DFT results

r2SCAN meta-GGA run on BaPtCu in P-6m2, No. 187, Ni_{Pt}, 1 in 8 finished: substitution energy = 1.9 eV
r2SCAN meta-GGA run on Al3InGa2Te6 in Cm, No. 8 finished: density = 5.792 g/cm³, mean distance to the nearest neighbour = 2.875 Å, lattice constant a = 14.07 Å, lattice constant b = 4.163 Å, lattice constant c = 11.92 Å, β of the conventional cell = 115.3 °
DFT (PBEsol) run on V15Al in Pm-3m, No. 221, B_{i}⁰, 32-atom cell, V-rich finished: formation energy = 0.5 eV
HSE03 run on Ta4WMo3 in Pmmm finished: density of states within about 0.4 eV of the Fermi level = 0.725 states/eV per atom